Na₂S₂O₈ (P-1) by r2SCAN meta-GGA => static dielectric constant 5.2